1. inverse spinel Zn2SnO4 (101) (#74), half a layer of Zn termination above Zn and 4 O: r2SCAN outer atoms move out from slab middle (Zn) -0.26 Å